GGA-PBEsol gives a neutral Al vacancy defect in indium aluminum antimonide InAl2Sb3 [#119] (supercell size: 30 atoms) a mean radial displacement of the defect's first coordination shell (positive outward) of -0.370 Å and a maximum change in position of a host atom of 0.439 Å.
PBEsol+D3(BJ) predicts that a neutral H interstitial in indium gallium aluminum arsenide In3GaAl2As6 [#156] (pure-element reservoirs, 36-atom supercell) (remark: doubtful: it includes the strain energy of another functional's geometry) has a defect formation enthalpy ΔHf of 1.23 eV.
PBE+D3(BJ) predicts that ordered Sb2Se2.5S0.5 [#8] has an energy relative to the composition-weighted average of Sb2S3 and Sb2Se3 in their R-3m forms of 5.778 meV atom⁻¹.
DFT-LDA gives the (100) face of Pd-Ni compound Pd2Ni5 [#12] (8.3 Å thick) a net magnetization of 0.56 μB per atom.
HSE06@PBE gives Al3 As3 In3 P2 Sb1 [#157] a computed minimum direct band gap of 1.483 eV.
r²SCAN+rVV10 gives rock-salt HfC [#225] an electronic DOS in a window of about ±0.4 eV centered on the Fermi energy of 0.122 states/eV per atom.
GGA-PBE gives the (001) face of orthorhombic perovskite ScAlO3 (5.0 Å thick) an ionization potential (IP) of 5.98 eV.
GGA-PBE gives S substituting for Cl in tetragonal LaOCl [P4/nmm] (1 in 16) a total magnetization of the cell of 1 Bohr magnetons and a maximum atom-resolved spin moment of 0.621 Bohr magnetons.
GGA-PBE gives the (100) face of As2 Ga3 N1 [#119] (3.8 Å thick) a CBM depth below vacuum of 4.44 eV.
GGA-PBEsol gives the (11-20) face of sodium tin sulfide NaSnS2 [#166] (5.8 Å thick) a specific surface energy of 0.40 J m⁻².
SCAN gives the (11-20) surface of MgZnO2 [P3m1] (9.8 Å film) (remark: doubtful: it includes the strain energy of another functional's geometry) a specific surface energy of 1.38 J m⁻².
GGA-PBEsol gives neutral antisite Hg on the Se sublattice (site 2 of 2) in Hg6 S1 Se2 Te3 [#156] (pure-element reservoirs, 36-atom supercell) a defect formation enthalpy ΔHf of 1.54 eV.